First-principles data

Rb4MgCl6 (R-3c), gap: HSE06, wavelength: 589, thickness: 500 by r2SCAN+rVV10 with independent particles and HSE06's gap, at 589 nm => n at 589 nm (for ħω < direct Eg) 1.61, optical birefringence at λ = 589 nm (provided ħω is below the direct bandgap) 0.009
K2CaH4 (I4/mmm), gap: HSE06, wavelength: 589, thickness: 500 by r2SCAN with independent particles and HSE06's gap, at 589 nm => n at 589 nm (for ħω < direct Eg) 1.66, optical birefringence at λ = 589 nm (provided ħω is below the direct bandgap) 0.016
double perovskite La2MgTiO6, gap: HSE06, wavelength: 589, thickness: 500 by r2SCAN+U with independent particles and HSE06's gap, at 589 nm => n at 589 nm (for ħω < direct Eg) 2.16, optical birefringence at λ = 589 nm (provided ħω is below the direct bandgap) 0.028
YMoO3 (Pnma), gap: HSE06, wavelength: 589, thickness: 500 by r2SCAN+U with independent particles and HSE06's gap, at 589 nm => n at 589 nm (for ħω < direct Eg) 2.35, optical birefringence at λ = 589 nm (provided ħω is below the direct bandgap) 0.105